Q: What does r2SCAN give for Se on the As site in As4 Hg1 Mg1 Si2 (#82) (on 1 of 20 sublattice sites)?
A: The substitutional energy is 0.52 eV.